Li7SbTe2 (Imm2) by DFT (r2SCAN) => G-modulus 21 GPa, E 51 GPa
CoPd7Si4 (P-62m) by DFT (r2SCAN) => G-modulus 52 GPa, E 142 GPa
SrCo2Rh3 (P6/mmm) by DFT (r2SCAN) => G-modulus 60 GPa, E 156 GPa
HfZn3 (Fm-3m) by DFT (r2SCAN) => G-modulus 35 GPa, E 94 GPa
NaFe2CrOF8 (Pnma) by r2SCAN+U => G-modulus 42 GPa, E 98 GPa
Mn2NiCu2 (P42/m) by DFT (r2SCAN) => G-modulus 62 GPa, E 160 GPa
Th5Pt4Cd (P4/m) by DFT (r2SCAN) => G-modulus 23 GPa, E 66 GPa
MoCo (P21/m) by DFT (r2SCAN) => G-modulus 98 GPa, E 257 GPa
Mg4CoFe10O20 (C2/c) by r2SCAN+U => G-modulus 81 GPa, E 212 GPa
GeSi (R-3m) by r2SCAN+rVV10 => G-modulus 63 GPa, E 152 GPa
NaLiMgS2 (P3m1) by r2SCAN+rVV10 => G-modulus 25 GPa, E 63 GPa
molybdenum pentoxide (Pnna) by r2SCAN+U => G-modulus 27 GPa, E 68 GPa